Simulation summary

## L12 Ni3Pt (space group Pm-3m)
LDA results
DOS within ~0.2 eV of EF: 1.653 states/eV per atom
average band velocity magnitude at EF: 2.549 10⁵ m/s
spin polarisation near the Fermi level: -56.16 %
G_VRH: 106.9 GPa
VRH Young's modulus: 282.5 GPa
c11: 349.0 GPa

## perovskite-type GdRh₃B, sheared by +1.5% between the [110] and [001] axes
GGA-PBEsol results
DOS within ~0.2 eV of EF: 0.689 states/eV per atom
spin polarisation near the Fermi level: 0.06 %
highest spin magnetic moment among all atomic sites: 6.806 μB
energy difference ΔE with respect to the unstrained lattice: 0.719 meV/atom
shearing stress (τ): 1.061 GPa

## ordered Na₀.₅Li₀.₅TaO₃ (space group Fm3̄m), pressurized to 2.5 GPa
GGA-PBEsol results
Hill-averaged Poisson ratio: 0.278
longitudinal wave speed cL in a polycrystal: 7.459 km s⁻¹
polycrystalline transverse sound velocity: 4.139 km s⁻¹
ΘD (elastic): 598.0 K

## Ta₃ZrC₄ (space group Cmmm)
PET-MAD-S 1.6 (machine-learned potential) results
volume: 11.6 Å3/atom